Compound  Symmetry  Case  Method  Remark  Result
fluorinated α-Al2O3(0001) with 10.2 F/nm²  -  ligand transfer F* + Al(C2H5)3 → C2H5* + AlF(C2H5)2, which hands C2H5 to a top Al atom (originally bonded to 2 O and 2 F), periodic surface cell, 1.37 nm² in area  r2SCAN+rVV10  the starting site has a lower form  new carbon–aluminum bond length in the product 1.92 Å
transition state for the protolysis reaction PtF6 + CH3C(O)OH → Pt(CH3C(O)O)F5 + HF in the gas phase  -  on the triplet potential energy surface  ωB97X-D3(BJ)  -  interatomic distance R(H-F) of the incipient bond 0.94 Å; Mayer bond order of the developing hydrogen–fluorine bond 0.91
amorphous In-Zn oxide (In:Zn = 2:1)  -  In atom (bonded to 6 O; 2.67 Å from the defect) at two interstitial H from a split H2 (charge 0; as one H on metal and a hydroxyl; the metals nearest to either H are Zn at 1.6 Å, Zn at 1.7 Å, In at 2.6 Å, Zn at 2.6 Å and In at 2.6 Å)  r2SCAN  such values missed their lab check, which had only other elements; a learned potential made the glass  quadrupole coupling constant C_Q of ¹¹⁵In -272 MHz; EFG asymmetry parameter η 0.53
gaseous P(CF3)2  -  name: bis(trifluoromethyl)phosphorus  G0W0@ωB97X-D3(BJ)//ωB97X-D3(BJ)  not checked against measurements  binding energy of occupied level 1, counted from the highest, with levels of like energy grouped 10.9 eV; binding energy of occupied level 2, counted from the highest, with levels of like energy grouped 12.0 eV; binding energy of occupied level 3, counted from the highest, with levels of like energy grouped 12.4 eV; binding energy of occupied level 4, counted from the highest, with levels of like energy grouped 13.4 eV; binding energy of occupied level 5, counted from the highest, with levels of like energy grouped 15.7 eV; binding energy of occupied level 6, counted from the highest, with levels of like energy grouped 16.1 eV
one S atom on suspended monolayer hexagonal BN with a tetravacancy of one B and its three bonded neighbours  -  -  HSE06-D3(BJ) on r2SCAN+rVV10 geometries  barely checked against measurements  binding energy E_b at the lowest-energy site (with respect to the isolated atom, positive for binding) 5.61 eV; energy of the deepest site relative to adsorption on the pristine sheet -4.83 eV
cubic ZnS (F-43m) doped with Al on 1.56% of the Zn sites (4.0×10²⁰ cm⁻³)  -  periodically repeated neutral dopants, lattice constants fixed at the undoped r2SCAN values, no SOC  TASK on r2SCAN geometries  not checked against measurements  impurity potential seen by electrons 0.81 eV from E_C at a crystal momentum transfer of 0.51 Å⁻¹ (rms matrix element × V_cell) 79 eV Å³
monoclinic HfO2  P21/c  C on O's site next to Nb on Hf's site, charge 0, spin 1/2, on the O site with 4 Hf at a mean 2.20 Å, about C1 symmetry, nucleus: Nb with 6 O at 1.95 to 2.30 Å and 1 C at 2.00 Å, part of the defect, 2.0 Å from the atom with the most spin  PBEsol on HSE06 geometries  this charge is never the stable one  Voronoi atomic spin population ρ 0.000 electrons
crystalline Fe  Im-3m  etch reaction Fe(s) + 2 HCl(g) + CO(g) → FeCl2(CO)(g) + H2(g)  RPBE//r2SCAN+rVV10  not checked against measurements  overall reaction energy per removed atom -0.27 eV
single NO molecule on a free-standing h-BN monolayer containing a ten-atom hole of two fused rings, with one H on each of its 8 rim atoms  -  the relaxed defect's two sides differ, and one is called the upper, in its physisorption well on the upper side on the way in  rev-vdW-DF2 on r2SCAN+rVV10 geometries  -  M_tot (spin) 1 Bohr magnetons
OH-terminated α-cristobalite SiO2(101), 4.9 single SiOH/nm²  -  reaction O-GeMe3* + O3 → O-GeMe2(OOOMe)* (oxidant's insertion; following O-H* + GeMe4 → O-GeMe3* + CH4; the grafted Ge is bonded to one O of the surface), slab model with a 1.63 nm² lateral cell  HSE06-D3(BJ)//r2SCAN+rVV10  not checked against measurements  energy of adsorption before reaction, with negative values for bound states -0.19 eV; energy of reaction, from isolated reactants to product -2.42 eV; reaction energy relative to the separated reactants, product at the best site found -2.79 eV
Ge(100)-(2×1) with 0.5 ML SH and 0.5 ML H (one of each on every dimer, SH all on one side of the row)  -  loss peak (mostly the Ge-H stretch of GeH bonded to three Ge; the higher in wavenumber of 2 such) in the infrared difference spectrum (after less before, reacting groups only, field normal to the surface, 20 cm-1 line width) of the step S-H* + HfCl4 → S-HfCl3* + HCl, computational cell 1.3 nm² in area  r2SCAN+rVV10  not checked against measurements; the product may have lower forms  decrease in IR intensity per cell (single-line equivalent, matched by peak height) 34 km/mol
precursor complex in the gas-phase ligand metathesis of IrH2F4 with SiH4 giving IrH3F3 and SiH3F  -  doublet state  ωB97X-D3(BJ)  -  r(Ir–F) of the scissile bond 2.10 Å; Mayer bond order (MBO) of the Ir–F bond cleaved during the reaction 0.32; r(Si–H) of the scissile bond 1.57 Å; Mayer bond order (MBO) of the Si–H bond cleaved during the reaction 0.71; Ir–H distance (bond formed in the reaction) 3.53 Å; MBO of the Ir–H bond that forms in the reaction 0.00
amorphous gallium zinc oxide with an atomic Ga:Zn ratio of 1:5  -  O atom (neighbours Zn at 1.91 Å (which has 4 O), Zn at 1.99 Å (4 O), Zn at 2.02 Å (4 O), Zn at 2.49 Å (5 O)), defect-free quenched configuration #7  r2SCAN ΔSCF  not checked against measurements; a learned potential made the glass  O 1s core-level binding energy shift relative to the O average in the defect-free film -0.34 eV
decomposition of adsorbed SiCl4 to adsorbed SiCl3 and adsorbed Cl on silicon-terminated tetragonal WSi2(112) with 8.0 preadsorbed chlorine atoms per square nanometer  -  slab area 1.24 × 10⁻¹⁴ cm² per cell  optB88-vdW//rev-vdW-DF2  the same calculation in rev-vdW-DF2 missed its lab check on clean surfaces' barriers; the layer has a lower arrangement that the search missed; the barrier may be too high, as the path starts above the reactants' lowest state; the surface itself rearranges; the layer rearranges into a higher form than its reference, and a lower one may exist; may include a further rebuilding of the surface  E_a,app (from the gas-phase reactant) 2.55 eV
single adatom of In at a step of type A (square microfacet) on Pd(111)  -  -  transition-state theory on r2SCAN+rVV10 with PBEsol's prefactor  this method missed its lab check on barriers; the slab's magnetism may be an artefact; the prefactor is assumed, and may be tenfold off  interlayer mass-transport rate per path, exchange mechanism, downward, at 25 °C 100000 s⁻¹; interlayer mass-transport rate per path, exchange mechanism, downward, at 100 °C 2.8e+06 s⁻¹; interlayer mass-transport rate per path, exchange mechanism, downward, at 250 °C 1.2e+08 s⁻¹; interlayer mass-transport rate per path, exchange mechanism, downward, at 400 °C 9.9e+08 s⁻¹
HfN  Fm-3m  interstitial P, P takes a site of N and pushes that atom out, under 1 bar of P2, if no compound forms  PBEsol on rescaled r2SCAN geometries  not checked against measurements; the small cell strains the interstitial, raising its energy  log10 of the equilibrium concentration of dissolved P in atoms per host atom at 100 °C -75.7; log10 of the equilibrium concentration of dissolved P in atoms per host atom at 400 °C -44.0; log10 of the equilibrium concentration of dissolved P in atoms per host atom at 800 °C -29.3
surface step MoBr4* + Si* → MoBr3* + SiBr* on the Si-terminated Mo3Si(110) surface carrying 17.7 preadsorbed Si per nm²  -  slab area 1.35 × 10⁻¹⁴ cm² per cell  harmonic transition-state theory on rev-vdW-DF2  this method missed its lab check on clean surfaces' barriers; the surface itself rearranges; an adsorbed state may be short-lived; the barrier may be too high, as the path starts above the reactants' lowest state; the search may have missed a lower arrangement of the layer; a lower path, on which other bonds change too, may exist; the barrier may be too low, as DFT didn't follow the whole path; DFT didn't follow the whole path  log10 of the site-normalized backward rate constant in s⁻¹ at unit coverages, 300 °C -8.2
Ni3Si  Pm-3m  bismuth-on-silicon substitution, element-rich limits at μ_i = μ_i(pure element) or where a vacancy formation energy reaches zero, other compounds neglected  r2SCAN  not checked against measurements  defect formation energy of dissolved Bi, Ni-rich chemical potentials, bulk Bi reference 1.72 eV; defect formation energy of dissolved Bi, Si-rich chemical potentials, bulk Bi reference 3.46 eV
Ruddlesden-Popper form of Ba4Hf3O10  -  strained film, (001) orientation, -2% biaxial strain, space group Cmce, axes per the ideal Ruddlesden–Popper cell, a ≤ b  LDA  not checked against measurements  unit-cell edge length a 4.043 Å; cell parameter along the b axis 4.043 Å; cell parameter along the c axis 30.166 Å; formula unit volume V_fu 246.52 Å^3; avg. ∠M–X–M (X = anion linking MX₆ octahedra) 170.4 °
H interstitial in an amorphous In-Nb mixed oxide (In:Nb = 5:1 by moles of metal)  -  -  HSE06 (relaxed in HSE06)  a learned potential made the glass; not checked against measurements; leaves out levels buried in the valence band; some of its traps are shallow in r2SCAN, and may ionise in a larger cell  σ across sites of the filled Kohn–Sham defect level (charge -1), hydroxyl with a trapped electron pair 0.27 eV
HfZrO4  Pc  complex formed by a carbon-on-oxygen substitution and a tantalum-on-hafnium substitution, polar orthorhombic phase, Hf and Zr in alternate (001) planes, charge 0, spin 1/2, on the O site with 2 Hf and 1 Zr at a mean 2.11 Å, about C1 symmetry, nucleus: O with 1 Hf at 2.13 Å, 2 Zr at 2.15 to 2.28 Å and 1 Ta at 2.21 Å, 2.73 Å from the atom with the most spin  PBEsol on HSE06 geometries  this charge is never the stable one  isotropic hyperfine interaction with the oxygen-17 nucleus -18.5 MHz; ¹⁷O anisotropic HFCC A_aniso (A∥ = A_iso + 2A_aniso) -6.52 MHz; ¹⁷O nuclear quadrupole coupling e²Qq/h -2.13 MHz; Voronoi atomic spin population ρ 0.047 electrons
gaseous SnH3(SiMe3)  -  name: trihydrido(trimethylsilyl)tin  binary-encounter-Bethe (BEB) theory on G0W0 levels//ωB97X-D3(BJ)  this method missed its lab check  maximum total electron-impact ionization cross section 18.8 Å²
m-HfO2(001) between two Ti3AlC(001) contacts  -  added Si atom (bonded to 1 C at 1.99 Å, 2 Al at 2.72 to 2.73 Å and 1 Hf at 3.22 Å; in the electrode's outer plane) at Si on Ti's site (in the electrode's outer plane) in a stack  PBEsol ΔSCF on r2SCAN geometries  atoms' shifts narrowly missed their lab check; one small model of the interface; atoms move off their sites; the stack's own moments are left out; the oxide's binding energies are probably too high  Si 2p CEBE (zero at E_F, scale calibrated to one measured line) 100.05 eV
rocksalt MgO  -  complex formed by a lithium-on-magnesium substitution and a missing magnesium atom, charge -1, spin 1, about C2v symmetry, nucleus: Mg with 6 O at 2.03 to 2.15 Å, 2.1 Å from the atom with the most spin, mean of 2 alike  PBEsol on HSE06 geometries  -  ²⁵Mg nuclear quadrupole coupling constant -1.48 MHz; Voronoi atomic spin population ρ -0.003 electrons
initially bare Au(100), after adsorbing 8.9 H per nm²  -  reaction H(g) → H(surface), 1.34 nm² cell  rev-vdW-DF2//r2SCAN+rVV10  r2SCAN+rVV10 missed its lab check  cumulative average reaction energy up to this coverage, starting from zero -2.31 eV
hydroxylated wurtzite ZnO(0001) with 5.6×10¹⁴ cm⁻² bridging OH groups  -  reaction OH* + AcOH → OAc* + H2O (surface group's replacement), slab model with a 1.08 nm² lateral cell  r2SCAN+rVV10  not checked against measurements; no saddle was found; the polar slab has an unscreened field; the product isn't quite the equation's  E_a (relative to the path's starting point) 0.00 eV; overall activation energy, largest rise from any state to a later one, with desorption included 1.19 eV
zincblende ZnSe  -  palladium-on-zinc substitution  HSE06  -  nearest-neighbour Pd–Se distance, charge state +1 2.46 Å; off-center distance of the Pd dopant, charge state +1 0.06 Å; nearest-neighbour Pd–Se distance, charge state 0 2.46 Å; off-center distance of the Pd dopant, charge state 0 0.21 Å; nearest-neighbour Pd–Se distance, charge state -1 2.48 Å; off-center distance of the Pd dopant, charge state -1 0.04 Å
H2O2* dissociation to OOH* and H* on the Rh(111) surface with 1.9 preadsorbed EtCp ligands per nm²  -  slab area 1.57 × 10⁻¹⁴ cm² per cell  rev-vdW-DF2  this method missed its lab check on clean surfaces' barriers; a reactant or product has no intact minimum; the clean surface's cell may differ in width; the clean surface's value is doubtful  transition-state energy relative to that on the clean surface, both referenced to the gas phase 0.04 eV
amorphous indium gallium zinc oxide with an atomic ratio of In:Ga:Zn = 1:3:6  -  Ga atom (with a share of the trapped electrons; neighbours O at 1.89, 1.93 and 1.94 Å; nearest metal Zn at 2.36 Å; 2.61 Å from the defect) at interstitial H (charge -1; as a hydroxyl; nearest metals Zn at 2.4 Å, Ga at 2.4 Å, Ga at 2.6 Å, Ga at 2.8 Å and Zn at 3.1 Å)  r2SCAN  such values missed their lab check; a learned potential made the glass; metals trap two of the electrons, and in HSE06 such forms are almost never as stable as charge +1  ⁷¹Ga quadrupolar coupling constant C_Q -26.3 MHz; EFG asymmetry parameter η 0.18
amorphous SiO2 with one OH group to six Si (modelled as Si36O75H6)  -  reaction Si-OH + HBr → Si-Br + H2O of one molecule with one Si-OH bond, at one 1.61 Å bond picked as typical, with the attacked Si bonded to 4 O, and the leaving O to 1 H and 1 Si at an angle of 121° to the bond  r2SCAN+rVV10  barely checked against measurements; the glass is a bond-switching model; probably about 0.2 eV too low, to judge by coupled cluster on molecules; the highest of 2 saddles; includes a lasting rearrangement of the glass; a higher saddle may lie on the way  transition-state energy relative to the gas-phase molecule and pristine glass 0.97 eV
barium-doped tetragonal Hf0.5Zr0.5O2 (space group P42/nmc) with Ba on 6.25% of its cation sites and compensating vacancies on 3.12% of its O sites  -  in-plane lattice fixed to the polar phase's (001) plane at 0% biaxial strain, most stable orientation of this phase, one Hf15Zr15Ba2O62 special quasirandom structure  r2SCAN+rVV10  the tetragonal cell is distorted, and is tetragonal only on average  mean Born dynamical charge of Ba 2.84 e; mean Born dynamical charge of Hf 5.22 e; mean Born dynamical charge of Zr 5.31 e; mean Born dynamical charge of O -2.64 e
As dangling bond backed by one each of As, Ga and In, with an S atom added, near the interface of Al2O3 on As-terminated In0.5Ga0.5As(001)  -  0.9 Å below the upper Al2O3/As-terminated In0.5Ga0.5As(001) interface (interface 1), in the In0.5Ga0.5As  HISS  one site in one model; one charge is only metastable; a lower structure may be missing; the passivant also bonds to other atoms; includes a wider rearrangement of the stack; the same calculation in HSE06 missed its lab check  energy of the +1/0 transition level relative to the valence-band edge of In0.5Ga0.5As -0.07 eV; energy of the +1/-1 transition level relative to the valence-band edge of In0.5Ga0.5As -0.11 eV; energy of the 0/-1 transition level relative to the valence-band edge of In0.5Ga0.5As -0.15 eV